Calculated properties

1. Pt2Ni3Al5 (110) (P4/mmm), slab thickness = 8.3 Å: PBEsol density of states N(E) averaged over approximately E_F ± 0.2 eV 0.457 states/eV per atom
2. YbHg2, (11-20) surface slab, thickness of about 10 Å, with substitution of the outermost Hg by Au: HSE06 (remark: doubtful) density of states N(E) averaged over approximately E_F ± 0.2 eV 0.394 states/eV per atom
3. PtPd5GeSi2 (Amm2), (010) surface, 11.2 Å film: LDA density of states N(E) averaged over approximately E_F ± 0.2 eV 0.266 states/eV per atom
4. Ti2Mo2N3 (100) (I4/mmm), slab thickness = 6.3 Å: PBEsol density of states N(E) averaged over approximately E_F ± 0.2 eV 0.609 states/eV per atom
5. C14 MgIr2 (10-10), slab thickness = 13.4 Å: PBEsol density of states N(E) averaged over approximately E_F ± 0.2 eV 0.846 states/eV per atom
6. Ru2Co2NiAl5, (11-20) surface slab, film thickness ~8 Å, plane indexed on the ordered lattice: HISS density of states N(E) averaged over approximately E_F ± 0.2 eV 0.298 states/eV per atom
7. Mg4GaSn, (101) surface slab, thickness ≈ 11 Å, indexed as {111} in the underlying cubic cell, Li substituted for the outermost Mg: MS1 (remark: doubtful) density of states N(E) averaged over approximately E_F ± 0.2 eV 0.487 states/eV per atom
8. Co2CuSn4 (10-11) (R-3m), slab thickness = 10.5 Å: vdW-DF3-opt1 density of states N(E) averaged over approximately E_F ± 0.2 eV 0.848 states/eV per atom
9. L12 TiIr3 (Pm-3m), (311) surface, 6.9 Å film: vdW-DF3-opt1 density of states N(E) averaged over approximately E_F ± 0.2 eV 0.986 states/eV per atom
10. TiPt, (110) film, about 8 Å thick, with Pd for the outermost Pt: HISS density of states N(E) averaged over approximately E_F ± 0.2 eV 0.526 states/eV per atom
11. HfPt2Au (110) (P4/mmm), slab thickness = 7.3 Å: LDA density of states N(E) averaged over approximately E_F ± 0.2 eV 0.416 states/eV per atom
12. Zr2CoNi (100) (P21/m), slab thickness = 9.8 Å: rVV10 density of states N(E) averaged over approximately E_F ± 0.2 eV 0.936 states/eV per atom
13. BaSr2RhO5 (100) (Immm), slab thickness = 3.8 Å: PBEsol density of states N(E) averaged over approximately E_F ± 0.2 eV 0.711 states/eV per atom, spin polarization around the Fermi energy -82.86 %, largest atomic spin magnetic moment 0.480 μB
14. BaAg2VS4 (010) (I222), slab thickness = 10.5 Å: HSE06 (remark: doubtful: the run may have ended in a false, metastable or unconverged electronic or spin state) density of states N(E) averaged over approximately E_F ± 0.2 eV 0.119 states/eV per atom, largest atomic spin magnetic moment 1.725 μB
15. TaRuCoZn (110) (F-43m), slab thickness = 16.9 Å: LDA density of states N(E) averaged over approximately E_F ± 0.2 eV 0.459 states/eV per atom
16. LaIrRhSb2 (100) (P4/nmm), slab thickness = 9.1 Å: HSE06 density of states N(E) averaged over approximately E_F ± 0.2 eV 0.407 states/eV per atom
17. Sc5CoNi4 (110) (P4/mmm), slab thickness = 6.6 Å: HSE06 density of states N(E) averaged over approximately E_F ± 0.2 eV 0.408 states/eV per atom, spin polarization around the Fermi energy 2.67 %, largest atomic spin magnetic moment 1.622 μB
18. Ni3Au2CuSn6 (P-3m1), (10-10) surface, 10.6 Å film: HSE06 density of states N(E) averaged over approximately E_F ± 0.2 eV 0.408 states/eV per atom
19. Np2Rh2In (P4/mbm), (100) surface, 3.7 Å film: PBEsol density of states N(E) averaged over approximately E_F ± 0.2 eV 3.159 states/eV per atom, spin polarization around the Fermi energy 81.83 %
20. Cr2CoGe (110) (F-43m), slab thickness = 6.0 Å: r2SCAN (remark: doubtful) density of states N(E) averaged over approximately E_F ± 0.2 eV 0.704 states/eV per atom, spin polarization around the Fermi energy 24.39 %, largest atomic spin magnetic moment 3.652 μB
21. Y2Zn2Al (P4/mbm), (100) surface, 13.8 Å film: rMS-RPBEl density of states N(E) averaged over approximately E_F ± 0.2 eV 0.901 states/eV per atom
22. In2AlSb3 (010) (Cm), slab thickness = 8.6 Å: PBEsol density of states N(E) averaged over approximately E_F ± 0.2 eV 0.426 states/eV per atom
23. YScAs (P4/nmm), (101) surface, 14.4 Å film: r2SCAN+SOC density of states N(E) averaged over approximately E_F ± 0.2 eV 1.022 states/eV per atom
24. Ti4N3 (R-3m): r2SCAN density of states N(E) averaged over approximately E_F ± 0.2 eV 0.505 states/eV per atom
25. YbFe4Ge2 (100) (P42/mnm), slab thickness = 3.5 Å: rMS-RPBEl (remark: 4f moments left out) density of states N(E) averaged over approximately E_F ± 0.2 eV 0.601 states/eV per atom, spin polarization around the Fermi energy -9.46 %, largest atomic spin magnetic moment 2.688 μB
26. MoCu (P4/mmm): optB86b-vdW density of states N(E) averaged over approximately E_F ± 0.2 eV 0.694 states/eV per atom, avg. Fermi velocity v_F 5.647 10⁵ m/s
27. Hf2Ni3CuAl2 (11-20) (P3m1), slab thickness = 4.1 Å: r2SCAN+rVV10 density of states N(E) averaged over approximately E_F ± 0.2 eV 0.756 states/eV per atom
28. Tl2CrF6 (10-11) (P-3m1), slab thickness = 10.4 Å: PBEsol density of states N(E) averaged over approximately E_F ± 0.2 eV 0.797 states/eV per atom, spin polarization around the Fermi energy 100 %, largest atomic spin magnetic moment 1.817 μB
29. Fe2Co2Pd, (101) surface slab, film thickness ~11 Å, plane indexed on the ordered lattice, Ir replacing the outermost Co atoms: PBEsol density of states N(E) averaged over approximately E_F ± 0.2 eV 0.842 states/eV per atom, spin polarization around the Fermi energy -36.33 %, largest atomic spin magnetic moment 3.018 μB
30. Mo2Si3C5 (010) (Imm2), slab thickness = 22.9 Å: r2SCAN density of states N(E) averaged over approximately E_F ± 0.2 eV 0.444 states/eV per atom
31. Au9Sn (100) (C2/m), slab thickness = 4.7 Å: r2SCAN density of states N(E) averaged over approximately E_F ± 0.2 eV 0.266 states/eV per atom
32. HfAgZn (11-20) (P-6m2), slab thickness = 9.0 Å: r2SCAN density of states N(E) averaged over approximately E_F ± 0.2 eV 0.936 states/eV per atom